First-principles data

| Crystal | System | Functional | Remark | Result |
|---|---|---|---|---|
| luzonite Ga₃AlAs₄ | Mg replacing Al, an ordered alloy | r2SCAN with HSE06 band edges + a hydrogenic model with r2SCAN's band mass | this method missed its lab check | transition level above valence band (0/-1) 0.04 eV; transition level below conduction band (0/-1) 1.63 eV |
| reaction Ni(EtCp)2* → Ni(cyclo[C(CHCH3)CHCHCHCH])(EtCp)* + H* on Al/Ni-terminated NiAl(110) precovered with 4.9 C2H5 per nm² | 1.64 nm² cell | harmonic transition-state theory on rev-vdW-DF2 | this method missed its lab check on clean surfaces' barriers; may be too fast, as any rise to the separated fragments isn't counted | log10 of the forward rate constant in s⁻¹ (200 °C) 5.5; log10 of the forward rate constant in s⁻¹ (300 °C) 6.8; log10 of the forward rate constant in s⁻¹ (400 °C) 7.7; log10 of the reaction probability per collision from the gas (300 °C, if the layer doesn't block it) -5.4 |
| Ag dissolved interstitially in low-k organosilicate glass (SiCOH) with two CH3 groups for every three Si | charge +2, mean over cells' lowest sites | r²SCAN | the glass is a bond-switching model | Bader charge of Ag 0.78 e; net spin moment 1 μB |
| 4H-SiC (P63mc) doped with 7.6×10²⁰ cm⁻³ O (1.56% of the Si sublattice) | periodic array of neutral dopants, site beside 4 C (hexagonal), at the undoped r2SCAN lattice, site symmetry m, no spin-orbit coupling | TASK on r2SCAN geometries | not checked against measurements; another form is close in energy, and other methods may prefer it | share of the conduction band edge on O 0.7 %; spin splitting of the conduction band edge (minority minus majority) 0.014 eV |
| amorphous InGaZnO4 (cooled at 3 K/ps) | O atom (of a hydroxyl; neighbours Ga at 1.89 Å (which has 4 O), Zn at 2.03 Å (4 O), Zn at 2.13 Å (5 O); H at 1.018 Å; 1.02 Å from the defect) at interstitial H (charge +1; as a hydroxyl; nearest metals Ga at 2.2 Å, Zn at 2.4 Å, Zn at 2.4 Å, Zn at 2.5 Å and In at 2.7 Å), 1 eV broadening, energy scale calibrated to ZnO's measured peak | LAK with a full core hole on r2SCAN geometries | such values missed their lab check; a learned potential made the glass | onset of the O K-edge absorption (where the cross-section reaches 0.25 Mb) 534.14 eV; centroid of the O K-edge absorption (over 528 to 548 eV) 540.03 eV; peak energy of the O K-edge absorption (the only peak) 539.4 eV |
| initially bare β-Si3N4(10-10), then modified (2 N replaced by 3 O: 0.8 per nm²) | recoil ejection of O from the surface, kick along the outward normal to the O atom, which has 2 O-Si bonds to the surface and is outermost, 1.32 nm² cell at 0 K | PBEsol on r2SCAN geometries | not checked against measurements | frozen-atom removal energy (to take neutral O far away with every atom frozen) 8.77 eV |
| amorphous InZnO_x (In/Zn = 5/1) | O atom (of a hydroxyl; neighbours Zn at 2.01 Å (which has 4 O), In at 2.17 Å (5 O); H at 0.968 Å; 0.97 Å from the defect) at interstitial H (charge +1; as a hydroxyl; nearest metals Zn at 2.4 Å, In at 2.7 Å, In at 2.8 Å, In at 3.0 Å and In at 3.5 Å) | HSE06 on r2SCAN geometries | such values missed their lab check; a learned potential made the glass | quadrupole coupling C_Q of ¹⁷O -5.83 MHz; field-gradient asymmetry η 0.52 |
| α-quartz SiO2(0001) with 9.7 geminal silanols per nm² | band of the antisymmetric Si-O stretch of O bonded to two Si (one mode per cell) at the reacting site after the step O-H* + SiMe3(NMe2) → O-SiMe3* + HNMe2, 1.4 nm² cell | rev-vdW-DF2 | not checked against measurements; the product may have lower forms | infrared intensity (per cell, field normal to the surface) 180 km/mol |